Formula; System; Method; Remark; Result
the reaction SiFCH3* → CH3* + SiF* on Si-terminated hexagonal MoSi2(10-11); -; optB88-vdW//rev-vdW-DF2; the same calculation in rev-vdW-DF2 missed its lab check; activation barrier from the adsorbed reactant 1.18 eV
reaction GaO⁻(g) → Ga(g) + O⁻(g); -; ωB97M-V//ωB97X-D3(BJ); not checked against measurements; dissociation energy at 0 K 5.07 eV
otherwise H-terminated Si(001)-(2×1); reaction Si2H6(g) → Si2H5* + H* (dissociative adsorption) at the two atoms of one dimer (bare Si and bare Si), surface supercell of 2.36 nm²; rev-vdW-DF2//r2SCAN+rVV10; r2SCAN+rVV10 missed its lab check on barriers; "activation barrier (from the adsorbed state) 0.19 eV; transition-state energy (relative to the separated reactants) -0.23 eV; reverse barrier 2.09 eV; overall barrier (largest rise from any state to a later one) 0.19 eV"
clean Mo(110) surface; C atom (bonded to 2 O, and to 2 Mo of the surface) of intact adsorbed CO2, θ = 0.89 nm⁻²; RPBE ΔSCF on r2SCAN+rVV10 geometries; "not checked against measurements; at best metastable, as a reacted form is lower"; core-level C 1s binding-energy shift (relative to C bonded to 2 O in gaseous CO2, after adding the adsorbate-free surface's work function) -7.17 eV
a (111) superlattice of rock-salt SrO and BaO; 1 and 1 cation planes in turn, stress-free, space group R-3m; DD-PBE0 on r2SCAN+rVV10 geometries; not checked against measurements; computed band gap 4.7 eV
monoclinic gallium(III) oxide; O–O defect pair (Oᵢ–Oᵢ), charge -1, spin 1/2, about Ci symmetry, nucleus: O with 1 O at 1.30 Å and 1 Ga at 1.97 Å, part of the defect and with the most spin, mean of 2 alike; r2SCAN on HSE06 geometries; "this charge is never the stable one; in a test radical the isotropic part was over 25% off the all-electron value"; "isotropic ¹⁷O hyperfine coupling a -61.6 MHz; axial ¹⁷O hyperfine coupling b (A∥ = a + 2b) -78.7 MHz"
gaseous CF3Cl; name: chlorotrifluoromethane; CCSD(T)//ωB97X-D3(BJ); -; "vertical ionization energy 13.06 eV; adiabatic ionization energy 12.35 eV"
the reaction Ru(CH2CHCHCH2)(PhEt)* → Ru(cyclo[C(CHCH3)CHCHCHCHCH])(CH2CHCHCH2)* + H* on Ru(0001); PhEt: ethylbenzene; harmonic transition-state theory on RPBE//rev-vdW-DF2; -; "log10 of the forward rate constant in s⁻¹ (200 °C) 8.1; log10 of the forward rate constant in s⁻¹ (300 °C) 9.0; log10 of the forward rate constant in s⁻¹ (400 °C) 9.7; log10 of the backward rate constant in s⁻¹ (300 °C, per site at unit coverages) 2.2; log10 of the reaction probability per collision from the gas (300 °C) -5.5"